Simulation summary

We ran r2SCAN meta-GGA on SrTeF6 [Pna2_1] and found that its average volume per atom is 15.7 Å³/atom.